Computed values

formula; system; functional; remark; result
reaction Ir(EtCp)(chd)* → Ir(chd)* + (EtCp)* on Ir(111) precovered with 5.6 NH per nm²; 1.61 nm² cell, chd: 1,3-cyclohexadiene; harmonic transition-state theory on RPBE//rev-vdW-DF2; "the layer rearranges into a lower form than its reference; counts from the reactant's rearranged layer; the top may be too high, as its layer is in a higher form than the reactant's; the search may have missed a lower arrangement of the layer; the path may rise further; only an estimate, as no saddle converged; may be too fast, as any rise to the separated fragments isn't counted; the reactant is unbound in this method, so this means little"; "log₁₀ of the forward rate constant k_f (s⁻¹) at 200 °C -8.3; log₁₀ of the forward rate constant k_f (s⁻¹) at 300 °C -4.6; log₁₀ of the forward rate constant k_f (s⁻¹) at 400 °C -2.0"
CH3CH(CH3)OH* → CH3CH(CH3)O* + H* on Mo(110) precovered with 1.7 C6H6/nm²; lateral cell area: 1.75 nm²; harmonic transition-state theory on optB88-vdW//rev-vdW-DF2; "the same calculation in rev-vdW-DF2 missed its lab check on clean surfaces' barriers; may be too fast, as any rise to the separated fragments isn't counted"; "log₁₀ of the forward rate constant k_f (s⁻¹) at 200 °C 12.5; log₁₀ of the forward rate constant k_f (s⁻¹) at 300 °C 12.6; log₁₀ of the forward rate constant k_f (s⁻¹) at 400 °C 12.6"
the reaction CH3OH* → CH3* + OH* on Ru(0001) precovered with 5.9 Cl per nm²; 1.02 nm² cell; harmonic transition-state theory on optB88-vdW//rev-vdW-DF2; the same calculation in rev-vdW-DF2 missed its lab check on clean surfaces' barriers; "log₁₀ of the forward rate constant k_f (s⁻¹) at 200 °C -7.2; log₁₀ of the forward rate constant k_f (s⁻¹) at 300 °C -3.6; log₁₀ of the forward rate constant k_f (s⁻¹) at 400 °C -1.1; log10 of the site-normalized backward rate constant in s⁻¹ at unit coverages, 300 °C -5.1; log10 γ (reaction probability per gas-phase collision with the surface, no blocking by the layer, 300 °C) -12.1"
dissociation of adsorbed BF2 into adsorbed BF and F on Rh(100); -; harmonic transition-state theory on RPBE//rev-vdW-DF2; -; "log₁₀ of the forward rate constant k_f (s⁻¹) at 200 °C 3.2; log₁₀ of the forward rate constant k_f (s⁻¹) at 300 °C 4.7; log₁₀ of the forward rate constant k_f (s⁻¹) at 400 °C 5.9; log10 of the site-normalized backward rate constant in s⁻¹ at unit coverages, 300 °C 6.8"